First-principles data

At the r²SCAN+SOC level, ThPb (space group I41/amd) shows a calculated electronic band gap of 0.0 eV.